Computed values

According to r2SCAN meta-GGA, tetragonal MnCoSb (space group P4/nmm) has an imaginary part of the dielectric constant due to interband transitions at 0.5 eV of 46, an imaginary part of the dielectric constant due to interband transitions at 0.75 eV of 26, an imaginary part of the dielectric constant due to interband transitions at 1 eV of 22, an imaginary part of the dielectric constant due to interband transitions at 1.25 eV of 17, an imaginary part of the dielectric constant due to interband transitions at 1.5 eV of 13 and an imaginary part of the dielectric constant due to interband transitions at 2 eV of 14.
At the r2SCAN meta-GGA level, CmAg5 (space group F-43m) shows an imaginary part of the dielectric constant due to interband transitions at 0.5 eV of 115, an imaginary part of the dielectric constant due to interband transitions at 0.75 eV of 64, an imaginary part of the dielectric constant due to interband transitions at 1 eV of 33, an imaginary part of the dielectric constant due to interband transitions at 1.25 eV of 19, an imaginary part of the dielectric constant due to interband transitions at 1.5 eV of 23 and an imaginary part of the dielectric constant due to interband transitions at 2 eV of 15.
At the r2SCAN meta-GGA level, La8CuAg2 (space group C2/m) shows an imaginary part of the dielectric constant due to interband transitions at 0.5 eV of 106, an imaginary part of the dielectric constant due to interband transitions at 0.75 eV of 64, an imaginary part of the dielectric constant due to interband transitions at 1 eV of 51, an imaginary part of the dielectric constant due to interband transitions at 1.25 eV of 40, an imaginary part of the dielectric constant due to interband transitions at 1.5 eV of 33 and an imaginary part of the dielectric constant due to interband transitions at 2 eV of 21.
According to r2SCAN meta-GGA, tetragonal LaCu$_2$GaSn (space group P4/nmm) has an imaginary part of the dielectric constant due to interband transitions at 3 eV of 11 and an imaginary part of the dielectric constant due to interband transitions at 5 eV of 8.4.
At the r2SCAN meta-GGA level, VMn2Ga5 (space group I4/mmm) shows an imaginary part of the dielectric constant due to interband transitions at 0.5 eV of 36, an imaginary part of the dielectric constant due to interband transitions at 0.75 eV of 35, an imaginary part of the dielectric constant due to interband transitions at 1 eV of 37, an imaginary part of the dielectric constant due to interband transitions at 1.25 eV of 32, an imaginary part of the dielectric constant due to interband transitions at 1.5 eV of 32 and an imaginary part of the dielectric constant due to interband transitions at 2 eV of 30.
According to r2SCAN meta-GGA, orthorhombic Sc$_3$Pt$_2$Zn$_9$ (space group Immm) has an imaginary part of the dielectric constant due to interband transitions at 0.5 eV of 82, an imaginary part of the dielectric constant due to interband transitions at 0.75 eV of 56, an imaginary part of the dielectric constant due to interband transitions at 1 eV of 48, an imaginary part of the dielectric constant due to interband transitions at 1.25 eV of 39, an imaginary part of the dielectric constant due to interband transitions at 1.5 eV of 25 and an imaginary part of the dielectric constant due to interband transitions at 2 eV of 17.
According to r2SCAN meta-GGA, CaLaAg2 (space group P4/mmm) has an imaginary part of the dielectric constant due to interband transitions at 3 eV of 7.1 and an imaginary part of the dielectric constant due to interband transitions at 5 eV of 4.8.
According to r2SCAN meta-GGA, tetragonal Ca$_5$PtGe$_2$ (space group I4/mcm) has an imaginary part of the dielectric constant due to interband transitions at 0.5 eV of 37, an imaginary part of the dielectric constant due to interband transitions at 0.75 eV of 30, an imaginary part of the dielectric constant due to interband transitions at 1 eV of 20, an imaginary part of the dielectric constant due to interband transitions at 1.25 eV of 14, an imaginary part of the dielectric constant due to interband transitions at 1.5 eV of 13 and an imaginary part of the dielectric constant due to interband transitions at 2 eV of 7.7.
According to r2SCAN meta-GGA, tetragonal Sr$_2$Pd$_4$Ge$_3$Bi (space group P$\bar{4}$m2) has an imaginary part of the dielectric constant due to interband transitions at 0.5 eV of 57, an imaginary part of the dielectric constant due to interband transitions at 0.75 eV of 49, an imaginary part of the dielectric constant due to interband transitions at 1 eV of 36, an imaginary part of the dielectric constant due to interband transitions at 1.25 eV of 25, an imaginary part of the dielectric constant due to interband transitions at 1.5 eV of 17 and an imaginary part of the dielectric constant due to interband transitions at 2 eV of 11.
According to r2SCAN meta-GGA, rhombohedral MgScS$_2$ (space group R$\bar{3}$m) has an imaginary part of the dielectric constant due to interband transitions at 3 eV of 0.84 and an imaginary part of the dielectric constant due to interband transitions at 5 eV of 4.3.
According to r2SCAN meta-GGA, orthorhombic Rh$_5$Ga$_2$Si (space group Pbam) has an imaginary part of the dielectric constant due to interband transitions at 0.5 eV of 54, an imaginary part of the dielectric constant due to interband transitions at 0.75 eV of 62, an imaginary part of the dielectric constant due to interband transitions at 1 eV of 48, an imaginary part of the dielectric constant due to interband transitions at 1.25 eV of 36, an imaginary part of the dielectric constant due to interband transitions at 1.5 eV of 34 and an imaginary part of the dielectric constant due to interband transitions at 2 eV of 31.
At the r2SCAN meta-GGA level, trigonal Ni$_3$CuGa$_2$ (space group P$\bar{3}$m1) shows an imaginary part of the dielectric constant due to interband transitions at 3 eV of 7.4 and an imaginary part of the dielectric constant due to interband transitions at 5 eV of 9.1.
At the r2SCAN meta-GGA level, tetragonal ScMgTl$_2$ (space group P4/mmm) shows an imaginary part of the dielectric constant due to interband transitions at 0.5 eV of 33, an imaginary part of the dielectric constant due to interband transitions at 0.75 eV of 37, an imaginary part of the dielectric constant due to interband transitions at 1 eV of 56, an imaginary part of the dielectric constant due to interband transitions at 1.25 eV of 55, an imaginary part of the dielectric constant due to interband transitions at 1.5 eV of 38 and an imaginary part of the dielectric constant due to interband transitions at 2 eV of 22.
At the r2SCAN meta-GGA level, YZrAu6 (space group Pmm2) shows an imaginary part of the dielectric constant due to interband transitions at 0.5 eV of 86, an imaginary part of the dielectric constant due to interband transitions at 0.75 eV of 56, an imaginary part of the dielectric constant due to interband transitions at 1 eV of 38, an imaginary part of the dielectric constant due to interband transitions at 1.25 eV of 23, an imaginary part of the dielectric constant due to interband transitions at 1.5 eV of 16 and an imaginary part of the dielectric constant due to interband transitions at 2 eV of 15.
At the r2SCAN meta-GGA level, Sc3Ru2Ge3 (space group Cmcm) shows an imaginary part of the dielectric constant due to interband transitions at 3 eV of 16 and an imaginary part of the dielectric constant due to interband transitions at 5 eV of 9.0.
At the r2SCAN meta-GGA level, tetragonal ordered Mg$_{0.5}$Zn$_{0.5}$Al (space group I4/mmm) shows an imaginary part of the dielectric constant due to interband transitions at 3 eV of 7.1 and an imaginary part of the dielectric constant due to interband transitions at 5 eV of 1.2.
At the r2SCAN meta-GGA level, tetragonal LaAu$_2$InSn (space group P4/nmm) shows an imaginary part of the dielectric constant due to interband transitions at 3 eV of 13 and an imaginary part of the dielectric constant due to interband transitions at 5 eV of 6.4.
At the r2SCAN meta-GGA level, Ta7Nb5 (space group Cmmm) shows an imaginary part of the dielectric constant due to interband transitions at 0.5 eV of 37, an imaginary part of the dielectric constant due to interband transitions at 0.75 eV of 12, an imaginary part of the dielectric constant due to interband transitions at 1 eV of 8.7, an imaginary part of the dielectric constant due to interband transitions at 1.25 eV of 9.5, an imaginary part of the dielectric constant due to interband transitions at 1.5 eV of 9.4 and an imaginary part of the dielectric constant due to interband transitions at 2 eV of 9.3.
At the r2SCAN meta-GGA level, orthorhombic CaIn$_2$GaSn (space group Cmcm) shows an imaginary part of the dielectric constant due to interband transitions at 0.5 eV of 143, an imaginary part of the dielectric constant due to interband transitions at 0.75 eV of 110, an imaginary part of the dielectric constant due to interband transitions at 1 eV of 78, an imaginary part of the dielectric constant due to interband transitions at 1.25 eV of 56, an imaginary part of the dielectric constant due to interband transitions at 1.5 eV of 37 and an imaginary part of the dielectric constant due to interband transitions at 2 eV of 22.
According to r2SCAN meta-GGA, cubic NaEuCoH$_6$ (space group F$\bar{4}$3m) has an imaginary part of the dielectric constant due to interband transitions at 0.5 eV of 9.4, an imaginary part of the dielectric constant due to interband transitions at 0.75 eV of 4.3, an imaginary part of the dielectric constant due to interband transitions at 1 eV of 2.1, an imaginary part of the dielectric constant due to interband transitions at 1.25 eV of 1.3, an imaginary part of the dielectric constant due to interband transitions at 1.5 eV of 1.1 and an imaginary part of the dielectric constant due to interband transitions at 2 eV of 0.76.
According to r²SCAN+rVV10, Ag3TeSe (space group R-3m) has an imaginary part of the dielectric constant due to interband transitions at 0.5 eV of 31, an imaginary part of the dielectric constant due to interband transitions at 0.75 eV of 31, an imaginary part of the dielectric constant due to interband transitions at 1 eV of 20, an imaginary part of the dielectric constant due to interband transitions at 1.25 eV of 6.0, an imaginary part of the dielectric constant due to interband transitions at 1.5 eV of 3.2 and an imaginary part of the dielectric constant due to interband transitions at 2 eV of 3.4.
At the r2SCAN meta-GGA level, tetragonal Mg$_2$Rh$_3$In (space group P4/mmm) shows an imaginary part of the dielectric constant due to interband transitions at 3 eV of 8.8 and an imaginary part of the dielectric constant due to interband transitions at 5 eV of 8.1.
According to r2SCAN meta-GGA, La8NiRh2C (space group P2/m) has an imaginary part of the dielectric constant due to interband transitions at 3 eV of 12 and an imaginary part of the dielectric constant due to interband transitions at 5 eV of 5.4.
At the r2SCAN meta-GGA level, cubic Ga$_{17}$Al$_{12}$ (space group I$\bar{4}$3m) shows an imaginary part of the dielectric constant due to interband transitions at 3 eV of 6.1 and an imaginary part of the dielectric constant due to interband transitions at 5 eV of 1.2.